Simulation summary

With r²SCAN, we obtain for NaGaGe (space group P63/mmc) a ∂E_g/∂p of 4.1 meV/GPa, a calculated volumetric deformation potential of the energy gap of -0.12 eV, a calculated direct band gap deformation potential ∂E_g,dir/∂ln V of -0.23 eV and an incompressibility K of 27.8 GPa.
With r²SCAN, we obtain for RaEuZr2O6 (space group P4/mmm) a separation of the two highest valence bands in the VBM spin channel of 0.00 eV.